Calculations on LiTaO₃ [P4/mbm] with DFT (PBEsol) (remark: without LO-TO splitting) yield a highest-frequency Γ mode without LO–TO splitting of 898 cm^-1.

Calculations on GeSSe [P3m1] with PBE+D3(BJ) (remark: without LO-TO splitting) yield a highest-frequency Γ mode without LO–TO splitting of 350 cm^-1.

With r2SCAN meta-GGA, we obtain for Pb₂SeTe [P4/mmm] (remark: without LO-TO splitting) a highest-frequency Γ mode without LO–TO splitting of 78 cm^-1.

Calculations on half-Heusler NbFeSb with DFT (PBE) (remark: without LO-TO splitting) yield a highest-frequency Γ mode without LO–TO splitting of 260 cm^-1.

With DFT (PBEsol), we obtain for Ge₃Sn [P3̄m1] (biaxially strained by +1.6% in the (0001) plane, cell otherwise fixed) (remark: without LO-TO splitting) a highest-frequency Γ mode without LO–TO splitting of 262 cm^-1.

With PBE+D3(BJ), we obtain for ZnPb₃O₄ [P4mm] (uniaxially strained by +1% along [100], zero transverse strain) (remark: without LO-TO splitting) a highest-frequency Γ mode without LO–TO splitting of 471 cm^-1.

With DFT (PBEsol), we obtain for rutile SnO2 [P42/mnm] (-1% biaxial strain in the (110) plane) (remark: without LO-TO splitting) a highest-frequency Γ mode without LO–TO splitting of 758 cm^-1. In the lab, unstrained SnO2 (rutile, P42/mnm) shows a highest zone-centre phonon of 782 cm⁻¹ (single crystal, B2g).

Calculations on tetragonal YOCl (+3.38% shear, axes [001] and [100]) with r2SCAN meta-GGA (remark: without LO-TO splitting) yield a highest-frequency Γ mode without LO–TO splitting of 525 cm^-1.